Simulation summary

Q: What does r²SCAN+rVV10 give for the band of the wag of CH2 bonded to two C (mixed with the bend of CH bonded to two C and Ru; the higher in wavenumber of 2 such; one mode per cell) at the reacting site after the step Ru(chd)(CO)3 → Ru(chd)(CO)2* + CO (chd = 1,3-cyclohexadiene) on α-cristobalite SiO₂(101) surface with 4.9 single silanol groups per nm² (1.6 nm² supercell) (remark: not checked against measurements; the product may have lower forms)?
A: The per-cell infrared absorption intensity for light polarized normal to the surface is 0.1 km/mol.

Q: What does rev-vdW-DF2 give for the band of the Si-Ge stretch of GeH3 bonded to Si (mixed with the motion of the slab's own bonds; one mode per cell) at the reacting site after the step GeH4(g) → GeH3* + H* (at the two atoms of one dimer (bare Si and bare Sn)) on Si(001)-2×1 surface without adsorbates (2.4 nm² supercell) (remark: not checked against measurements; the product may have lower forms; less sure, as it couples to atoms that were held)?
A: The per-cell infrared absorption intensity for light polarized normal to the surface is 0.6 km/mol.

Q: What does PBEsol give for the band of the antisymmetric Si-N stretch of NH bonded to two Si (one mode per cell) at the reacting site before the step Ru(dmbd)(CO)3 → Ru(dmbd)(CO)2* + CO (dmbd = 2,3-dimethylbutadiene) on β-Si3N4(0001) with 6.0 NH2 and 6.0 NH per nm² (1.5 nm² cell) (remark: not checked against measurements; less sure, as it couples to atoms that were held)?
A: The per-cell infrared absorption intensity for light polarized normal to the surface is 3.1 km/mol.

Task: estimate the rev-vdW-DF2 result for the band of the symmetric Si-H stretch of SiH2 bonded to two O (one mode per cell) at the reacting site after the step O-SiH2(NEt2)* + H2O → O-SiH2(OH)* + HNEt2 (earlier: SiH2(NEt2)2 binds at O-H and loses NEt2 as HNEt2) on amorphous InGaZnO₄ with a surface OH density of 6.9 nm⁻² (1.2 nm² supercell) (remark: not checked against measurements; one small patch, and a learned potential made the glass; the product may have lower forms).
Answer: per-cell infrared absorption intensity for light polarized normal to the surface 2.1 km/mol

Task: estimate the rev-vdW-DF2 result for the band of the symmetric Si-C stretch of CH3 bonded to Si (one mode per cell) at the reacting site after the step SiMe3(NMe2) → SiMe3* + NMe2* on Ru(0001) surface with a (2×2) overlayer of O in hcp hollows at 0.25 ML coverage (1.0 nm² supercell) (remark: not checked against measurements; the product may have lower forms).
Answer: per-cell infrared absorption intensity for light polarized normal to the surface 0.2 km/mol

Q: What does rev-vdW-DF2 give for the band of the antisymmetric Si-C stretch of CH3 bonded to Si (mixed with the rock of CH3 bonded to Si; 2 modes per cell) at the reacting site after the step SiMe3(NMe2) → SiMe3* + NMe2* on pristine α-Al₂O₃(0001) (1.4 nm² supercell) (remark: not checked against measurements; other bonds also changed, which the equation doesn't show; the product may have lower forms)?
A: The per-cell infrared absorption intensity for light polarized normal to the surface is 32 km/mol.

Task: estimate the PBEsol result for the band of the bend of OH bonded to two Hf (the 3rd highest in wavenumber of 6 such; one mode per cell) at the reacting site after the step O-H* + TaCl5 → O-TaCl4* + HCl on hydroxylated monoclinic HfO2(-111), with 2.3 terminal OH and 2.3 bridging OH per nm² (1.3 nm² cell) (remark: not checked against measurements; the product may have lower forms; rough, from few k-points).
Answer: IR intensity per cell summed over both in-plane directions 150 km/mol